RbPaS3 (Pm-3m), Zr substituting for Pa (Zr_Pa) by HSE06 hybrid DFT (remark: further charges may be stable) → trap level E_t − E_v (+/−) 0.28 eV, trap depth E_c − E_t (+/−) 1.85 eV
CuGa2AsSe2 (I-4m2), Ga vacancy (V_Ga), at the defect's most favorable μ limit by r²SCAN with HSE06 band edges (remark: further charges may be stable) → formation energy for E_F in the middle of the band gap 2.25 eV
CaLaPtCu(100) (Amm2), outermost layer LaCu, subsurface CaPt by r2SCAN meta-GGA → electron work function 2.98 eV
Sr2Hf3O8 (C2/m), Hf vacancy (V_Hf), lattice site 4h, frac. coords 0 0.26 0.5, in the growth limit where the defect forms most readily by r²SCAN with HSE06 band edges (remark: further charges may be stable) → formation energy for E_F in the middle of the band gap 2.79 eV
Rb2CoCl4 (Pnma), (001) surface, ending in Rb over 2 Cl, pattern: 2 of 2 that end so by r²SCAN+U+rVV10 → theoretical band gap energy at the crystal face 3.54 eV
titanium pyroarsenate (TiAs2O7) (C2/c), As interstitial (As_i) by r²SCAN with HSE06 band edges (remark: further charges may be stable) → trap level E_t − E_v (5+/3+) 1.41 eV, trap depth E_c − E_t (5+/3+) 3.17 eV, trap level E_t − E_v (3+/+) 2.87 eV, trap depth E_c − E_t (3+/+) 1.71 eV
TaRuAs (F-43m), Se substituting for As (Se_As) by HSE06 hybrid DFT → trap level E_t − E_v (+/0) 1.33 eV, trap depth E_c − E_t (+/0) 0.00 eV
Y2TeSe2 (Immm), Fe substituting for Y (Fe_Y) by r²SCAN+rVV10 with HSE06 band edges → no. of unpaired e⁻ (charge +1) 4, no. of unpaired e⁻ (charge 0) 5, no. of unpaired e⁻ (charge -1) 4